Within r2SCAN+rVV10, Sn3Zr2SSe9 (P3m1) is found to have a ΔE_f of -0.9 eV/atom.
trigonal Ti3Mo3CN5 (P3m1) was studied in OFR2 (remark: doubtful: it includes the strain energy of another functional's geometry), where its ΔE_f equals -1.1 eV/atom.
Within AK13, trigonal ZrMo2O8 (P-3m1) is found to have an average electron effective mass of 0.96 m0.
BSb (P42/mnm) was studied in r²SCAN, where its volume equals 19 A^3/atom.
CrMn3Ni2 (Amm2) (at 8 GPa) was studied in r²SCAN, where its theoretical energy gap equals 0.0 eV.
Within GGA-PBEsol, orthorhombic Sc4Ru3Pd (Cmmm) is found to have a ΔE_f of -0.7 eV/atom.
monoclinic C4H2N2Se4 (P2_1/c) (pressure: 4.5 GPa) was studied in r2SCAN+rVV10, where its volume equals 13 A^3/atom.
Hf3Mo2Se9Te (P3m1) (at 1 GPa) was studied in r²SCAN, where its theoretical energy gap equals 0.0 eV.
Within CHGNet 0.3.0 (machine-learned potential), orthorhombic Ag2GeTe3 (Cmc2_1) (remark: doubtful: it relaxed to a cell whose proportions differ from the given one's by over 8%) is found to have a volume of 31 A^3/atom.
monoclinic K4TlInCl6 (C2/m) (biaxially strained by +1.5% in the (010) plane) was studied in HSE, where its cell length a equals 7.939 Å, its cell length b equals 13.43 Å, its lattice constant c equals 7.939 Å, its crystal density equals 2.863 g/cc, its average nearest-neighbor distance equals 3.186 Å and its min. Cl–1NN distance equals 3.169 Å.
hexagonal URuGa (P-62m) (+2.25% [0001] uniaxial strain, lateral dimensions fixed) was studied in r²SCAN, where its net spin moment equals 0.7 μ_B/atom.
Within HSE06+D3, triclinic C7H6N4Se3 (P-1) is found to have an average electron effective mass of 1.65 m0.